First-principles data

compound & symmetry & system & theory & remark & result \\
\hline
gas-phase ion-pair formation e⁻ + MoOCl(NMe2) → MoCl(NMe2)⁺ + O⁻ + e⁻ & - & - & PBE0-D3(BJ)//ωB97X-D3(BJ) & not checked against measurements; a ground state's spin is unsure & thermochemical threshold energy at 0 K 11.80 eV \\
gas-phase electron-impact dissociative ionization SeO$_{2}$Cl$_{2}$ + e⁻ → Cl⁺ + SeO$_{2}$Cl + 2e⁻ & - & - & B2GP-PLYP-D3(BJ)//ωB97X-D3(BJ) & not checked against measurements & thermochemical threshold energy at 0 K 14.83 eV \\
Al(CH$_{2}$CHCH$_{2}$)(N(CH$_{3}$)$_{2}$) on NiAl(110) terminated by both Al and Ni & - & - & rev-vdW-DF2 & - & C-N bond length within the adsorbate 1.48 Å \\
interstitial Sn in organosilicate glass (SiCOH) with a CH3/Si ratio of 2/3 & - & in charge state 0, mean value across supercells & HSE06 on r2SCAN geometries & not checked against measurements; the glass is a bond-switching model & barrier to migrate 10 Å from its lowest site 2.24 eV \\
bare (0001) face of ruthenium & - & tricarbonyl(trimethylenemethane)ruthenium adsorbed on a full inhibitor layer of bis(dimethylamino)dimethylsilane (bound by SiMe2(NMe2)2 → SiC6H17N2* + ½ H2; 1.9 per nm²), lateral cell area 1.57 nm², under 10 Pa of gas & transition-state theory on optB88-vdW//r2SCAN+rVV10 & not checked against measurements; with estimated vibrations & log10 of the equilibrium fractional coverage by the intact molecule, ignoring reactions (250 °C) -8.4 \\
monoclinic (P21/c) Hf0.75Zr0.25O2 with Sr on 6.25% of the cation sites and compensating vacancies on 3.12% of the O sites & - & stress-free, one quasi-random Hf23Zr7Sr2O62 cell & HSE06 hybrid DFT & not checked against measurements & shortest edge of the pseudocubic cell 5.143 Å; middle edge of the pseudocubic cell 5.221 Å; longest edge of the pseudocubic cell 5.323 Å \\
gaseous GaMe3(NCMe) & - & name: (acetonitrile)trimethylgallium & ωB97X-D3(BJ) & - & Hirshfeld charge on the Ga atom 0.42 e; Hirshfeld charge on each methyl ligand -0.22 e; Hirshfeld charge on the acetonitrile ligand 0.23 e \\
gas-phase reaction SiH(NMe2)3 + H2O → Si(NMe2)3(OH) + H2 & - & - & ωB97M(2)//PBE0-D3(BJ) & - & reaction enthalpy at 298 K -102.3 kJ/mol \\
bare a-InGaZnO$_{4}$ & - & N atom (bonded to 2 C and Si, and to Zn of the surface; one of 2 alike) of intact adsorbed SiMe2(NMe2)2, adsorbed at a surface density of 0.86 × 10¹⁴ per cm² & r2SCAN ΔSCF on r2SCAN+rVV10 geometries & its lab check passed, but had no case like this; one small patch, and a learned potential made the glass & core-level N 1s binding energy (from the vacuum level of the adsorbate-free surface, calibrated to one measured line) 405.81 eV \\
amorphous In-Ga-Zn-O (In:Ga:Zn = 10:1:1) & - & O atom (neighbours In at 2.11 Å (which has 5 O), In at 2.23 Å (4 O), In at 2.25 Å (5 O), In at 2.34 Å (5 O); 2.09 Å from the defect) at an O vacancy (charge +2; the missing O was bonded to 4 In; nearest metals In at 2.1 Å, In at 2.3 Å, In at 2.7 Å, In at 2.9 Å and In at 3.2 Å), broadening of 1 eV, energy axis shifted so the ZnO peak matches experiment & r2SCAN with half a core hole & such values missed their lab check; a learned potential made the glass & onset of the O K-edge absorption (where the cross-section reaches 0.25 Mb) 531.23 eV; centroid of the O K-edge absorption (over 528 to 548 eV) 538.16 eV; peak energy of the O K-edge absorption (1st of 3 peaks) 533.0 eV; peak energy of the O K-edge absorption (2nd of 3 peaks) 536.3 eV; peak energy of the O K-edge absorption (3rd of 3 peaks) 538.0 eV \\
bimolecular gas-phase abstraction step SiH$_{3}$ + GeCl$_{2}$ → SiH$_{3}$Cl + GeCl & - & - & PBE0-D3(BJ)//ωB97X-D3(BJ) & - & reaction enthalpy at 298 K -41.3 kJ/mol \\
SiOC(CH$_{3}$)(CHC(CH$_{3}$)(O))* on Si-terminated IrSi(011) (b < a < c setting) & - & - & rev-vdW-DF2 & - & shortest bond from adsorbate O to surface Si 1.69 Å; shortest bond from adsorbate C to surface Si 1.98 Å; shortest bond from adsorbate Si to surface Ir 2.28 Å; shortest bond from adsorbate Si to surface Si 2.83 Å; longest C-C bond length within the adsorbate 1.52 Å; longest C-O bond length within the adsorbate 1.50 Å \\
bare (110) face of molybdenum & - & reaction MoOCl4 → MoOCl3* + Cl*, lateral cell area 1.12 nm², under 10 Pa of gas & transition-state theory on rev-vdW-DF2//r2SCAN+rVV10 & this method missed its lab check on sticking probabilities; a lower, reacted state exists; an upper limit; no saddle was found & log10 of the reaction probability per collision (250 °C) 0.0 \\
gas-phase dissociative electron attachment e⁻ + SiMe3(nBu) → SiMe3⁻ + nBu & - & - & ωB97M-V//ωB97X-D3(BJ) & not checked against measurements & thermochemical threshold energy at 0 K 2.97 eV \\
monoclinic (P21/c) Hf0.5Zr0.5O2 with Ca on 6.25% of the cation sites and compensating vacancies on 3.12% of the O sites & - & clamped to the polar phase's (001) plane at 0% biaxial strain, in its own lowest orientation, one quasi-random Hf15Zr15Ca2O62 cell & HSE06 on r2SCAN+rVV10 geometries & not checked against measurements & calculated band gap (counting any defect levels) 5.33 eV \\
Si substituting for Co at the coincidence interface of B20 CoSi(001) with Ta-terminated WC-type TaN(0001) & - & one antisite atom per 1.54 nm², matched at 8:21 surface cells, rotated by 0°, TaN strained by -0.5% and -1.5% & DFT (PBEsol) & the same calculation in r2SCAN missed its lab check; an idealized interface, with no sites tried inside the TaN; the interface was relaxed in a higher electronic state; the conductor would break within itself first & Rice-Wang change in the work of separation per antisite atom (negative if embrittling) (antisite atom on the CoSi fracture surface) -0.80 eV \\
a Si dangling bond (backed by two O and one Si) near the interface of SiO2 on Si(001) (model 2) & - & 0.9 Å into the amorphous SiO2 from interface 1, total charge 0, reaction: Si-H + H2O → Si-OH + H2 & r2SCAN+rVV10 & one path at one site in one model; the products have a lower arrangement; not checked against measurements & reverse barrier 1.42 eV; reaction energy (final less initial state) 0.03 eV \\
CHCN on (010)-oriented NiSi with a mixed Ni/Si terminating layer (crystal axes chosen so that b < a < c) & - & - & rev-vdW-DF2 & - & net Bader charge on the adsorbate -1.33 e; work function change on adsorption (one adsorbate per 1.16 nm²) -0.22 eV; highest harmonic wavenumber of the adsorbate 3111 cm-1 \\
platinum & Fm$\bar{3}$m & - & RPBE & - & change in relaxed volume from rev-vdW-DF2's 2.9 % \\
amorphous In-Ga-Zn-O (In:Ga:Zn = 2:2:1) & - & Ga atom (bonded to 6 O; 2.42 Å from the defect) at interstitial H (charge -1; as a hydroxyl; nearest metals Ga at 2.4 Å, In at 2.4 Å, Zn at 2.5 Å, Zn at 2.7 Å and In at 3.1 Å) & r2SCAN meta-GGA & such values missed their lab check; a learned potential made the glass; metals trap two of the electrons, and in HSE06 such forms are almost never as stable as charge +1; includes a lasting rearrangement of the glass & quadrupole coupling C_Q of ⁷¹Ga 9.1 MHz; field-gradient asymmetry η 0.85 \\
sapphire (alumina) & - & Al-site vacancy, charge -1, spin 1, about C1 symmetry, nucleus: O with 3 Al at 1.87 to 1.94 Å, with the most spin, mean of 2 alike & r2SCAN on HSE06 geometries & - & quadrupole coupling eQVzz/h of ¹⁷O -11.2 MHz; net spin on the atom (in its Voronoi cell) 0.694 electrons \\
amorphous Ga-Zn oxide (Ga:Zn = 1:2) & - & O atom (of those within 4 Å) whose 1s level changes most at an O vacancy holding one H (charge +1) & HSE06 on r2SCAN geometries & such values missed their lab check; a learned potential made the glass; some sites include a lasting rearrangement of the glass & size of the quadrupole coupling C_Q of ¹⁷O (mean over 5 sites) 3.48 MHz; size of the quadrupole coupling C_Q of ¹⁷O (lowest of 5 sites) 1.67 MHz; size of the quadrupole coupling C_Q of ¹⁷O (highest of 5 sites) 6.16 MHz; scatter (1σ) of the size of the quadrupole coupling C_Q of ¹⁷O (over 5 sites) 1.88 MHz \\
SiH$_{4}$ on an a-HfO$_{2}$ surface with an OH density of 6.7 nm⁻² & - & adsorbed as the whole molecule, 0.84 per square nanometre & RPBE-D3//r2SCAN+rVV10 & not checked against measurements; one small patch, and a learned potential made the glass & adsorption energy (negative if bound) -0.39 eV \\
an O vacancy with added 2 H near the interface of amorphous Al2O3 on bixbyite In2O3(001) & - & 1.9 Å into the amorphous Al2O3 from interface 1 & HSE06 hybrid DFT & one site in one model & net spin moment (charge state +2) 0.00 μB \\
aqueous SiH(GeH$_{3}$)(SiH$_{3}$)-GeH$_{3}$ + HF reaction (Si–Ge cleavage, SiGe cluster model) & - & 3 additional explicit H₂O, etchant at 1 mol L⁻¹, associative reaction path & ωB97M-V/C-PCM//B3LYP-D4 & this method missed its lab check & Gibbs energy of the reactant complex relative to the separated reactants (25 °C) 44.6 kJ/mol; Gibbs energy of the first intermediate relative to the separated reactants (adduct, 25 °C) 98.0 kJ/mol; Gibbs energy of the second transition state relative to the separated reactants (Si-Ge breaks, 25 °C) 119.5 kJ/mol; Gibbs energy of the second intermediate relative to the separated reactants (with the bond broken and a new group on the center, 25 °C) 115.2 kJ/mol; Gibbs energy of the product complex relative to the separated reactants (25 °C) -17.0 kJ/mol \\
silicon & Fd$\bar{3}$m & stretched along [211], otherwise unconstrained & r2SCAN meta-GGA & - & volume change (at 1% tensile strain) 0.6 %; volume change (at 2.5% tensile strain) 1.5 %; volume change (at 5% tensile strain) 3.0 %; volume change (at 7.5% tensile strain) 4.7 %; volume change (at 10% tensile strain) 6.3 %; volume change (at 12.5% tensile strain) 8.1 % \\
amorphous In-Ga oxide (In:Ga = 1:1) & - & O atom (neighbours Ga at 1.83 Å (which has 3 O), In at 2.14 Å (5 O), In at 2.21 Å (6 O); 2.89 Å from the defect) at an O vacancy (charge +1; the missing O was bonded to 3 Ga; nearest metals Ga at 1.9 Å, Ga at 2.1 Å, Ga at 2.3 Å, Ga at 3.3 Å and In at 3.4 Å) & LAK on r2SCAN geometries & not checked against measurements; a learned potential made the glass; the structure isn't a minimum in HSE06; it may ionize in a larger cell; this form is never the stable one in HSE06 & isotropic ¹⁷O hyperfine coupling -49.5 MHz; principal ¹⁷O hyperfine value (smallest in size) -41.0 MHz; principal ¹⁷O hyperfine value (middle in size) -41.5 MHz; principal ¹⁷O hyperfine value (largest in size) -65.8 MHz \\
gaseous GaHEt2 & - & name: diethylhydridogallium & B2GP-PLYP-D3(BJ)//ωB97X-D3(BJ) & not checked against measurements & adiabatic ionization energy 8.27 eV \\
dried non-crystalline SiO$_{2}$ with strained, surface-exposed Si and free OH at an areal density of 1.4 nm⁻² & - & Si atom (in C4H12NSi; bonded to 2 H and N, and to O of the surface) of reacted SiH2(NEt2)2 (split into C4H12NSi (on O) and C4H10N (on Si)), adsorbed at a surface density of 0.69 × 10¹⁴ per cm² & PBEsol ΔSCF on r2SCAN+rVV10 geometries & not checked against measurements; one small patch, and a learned potential made the glass; the surface is metastable, as it has a lower form; other products may be lower & core-level Si 2p3/2 binding-energy shift (relative to Si bonded to 2 H and 2 N in gaseous SiH2(NEt2)2) 1.05 eV \\
Si in place of one Mo atom 5.0 Å below the Si-terminated tetragonal MoSi2(112) surface & - & - & RPBE on rescaled rev-vdW-DF2 geometries & the same calculation in rev-vdW-DF2 missed its lab check on pure metals & substitution energy (Si taken from solid Si, Mo returned to solid Mo) 4.02 eV \\
monoclinic zirconia & - & Cl substituting for O, charge 0, spin 1/2, on the O site with 3 Zr at a mean 2.09 Å, about C1 symmetry, nucleus: Cl with 3 Zr at 2.44 to 2.60 Å and 3 O at 2.64 to 2.71 Å, part of the defect, 2.44 Å from the atom with the most spin & r2SCAN on HSE06 geometries & the isotropic part lacks core polarization; in a test radical the isotropic part was over 25% off the all-electron value & isotropic ³⁵Cl hyperfine coupling a -2.06 MHz; axial ³⁵Cl hyperfine coupling b (A∥ = a + 2b) -0.23 MHz \\
gas-phase ion-pair formation e⁻ + GaMe2(NSi2H6) → GaMe(NSi2H6)⁺ + CH3⁻ + e⁻ & - & - & CCSD(T)//ωB97X-D3(BJ) & not checked against measurements & thermochemical threshold energy at 0 K 9.48 eV \\